First-principles data

Compound, Symmetry, Case, Method, Remark, Bulk elastic modulus [GPa], measured
intermetallic Co2PtMn, Pmmm, -, LDA, not the ground state; doubtful, 266, -
GdMgAsO, P4/nmm, -, MACE-MPA-0 (machine-learned potential), -, 72, -
Y3Li4Ge4 (yttrium lithium germanide), Immm, -, PET-OMat-S (machine-learned potential), -, 60, -
β-Tl, -, -, LDA, -, 44, Tl (P63/mmc): bulk modulus 37.53 GPa (isothermal)
AgCrTe2 (silver chromium telluride), R-3m, -, r2SCAN, -, 47, -
Ta4ZrC4 (tantalum zirconium carbide), I4/m, -, PET-MAD-S 1.6 (machine-learned potential), -, 231, -
Sr3Lu2O5Te, P4/mmm, -, PBEsol, -, 83, -
TaNb7, Immm, -, PET-MAD-S 1.6 (machine-learned potential), -, 109, -
ScAlTa2O8 (scandium aluminum tantalum oxide), P2, -, MACE-MPA-0 (machine-learned potential), -, 189, -
Ti2Rh2Co2ZnAl, Imma, -, PBEsol, -, 208, -
MgCd2ZnTe4 (magnesium cadmium zinc telluride), P-42m, -, AM05, -, 44, -
LuAg2, P6/mmm, -, PET-MAD-S 1.6 (machine-learned potential), -, 78, -
C10H8BI2N2, P-1, -, r²SCAN+D3(BJ), -, 10, -
LiRhSe2 (lithium rhodium selenide), P-3m1, at 4 GPa, r2SCAN, -, 81, -
LiO2Br, Cmcm, -, rev-vdW-DF2, -, 31, -
intermetallic CuZn, Pmmn, -, PBEsol, -, 132, "CuZn (Pm-3m): bulk modulus 116.2 GPa (298 K, adiabatic)"